Computed values

* AgBiP2S6 [P-1]: r2SCAN+rVV10 stiffness matrix element C11 78.3 GPa, stiffness matrix element C12 14.8 GPa, stiffness matrix element C13 20.0 GPa, stiffness matrix element C22 48.3 GPa, stiffness matrix element C23 18.1 GPa, stiffness matrix element C33 51.6 GPa
* BaFTe [C2/m]: r2SCAN+rVV10 stiffness matrix element C46 -2.4 GPa